DFT results

With DFT-r2SCAN, we obtain for Cd on Ga's site next to F on N's site in wurtzite GaN [P63mc] (charge -1) a Bader charge of N (one atom 3.7 Å from the defect's centre) of -1.62 e, a Bader charge of Ga (one atom 3.7 Å from the defect's centre) of 1.61 e and a Bader charge of Ga (one atom 4.2 Å from the defect's centre) of 1.61 e.